First-principles data

(10-12)-oriented trigonal PbGe2O6 surface (P321)
functional: r²SCAN
surface energy: 1.31 J/m²

(120)-oriented tetragonal Ba5PdHf4O14 surface (P4/m)
functional: r2SCAN+rVV10
surface energy: 1.42 J/m²

(001)-oriented orthorhombic La2Ac4O6Te3 surface (Fmmm)
functional: r2SCAN+rVV10
surface energy: 0.86 J/m²

Zn2AuGaTe4 (I-42m), (102) surface
functional: r²SCAN
surface energy: 0.27 J/m²